{"formula": "Ti3Ta2C4 (titanium tantalum carbide)", "sg": "C2/m", "case": "face: (3 1 -2), rich: C", "xc": "DFT (PBEsol)", "surface energy of the lowest termination of (31−2) at the C-rich limit [J/m²]": 2.21, "work function of the lowest termination of (31−2) at the C-rich limit [eV]": 4.00}